DFT results

LiTlSSe [Cc, No. 9] | HSE06 | average distance d_avg from Tl to the 4 nearest atoms 2.596 angstrom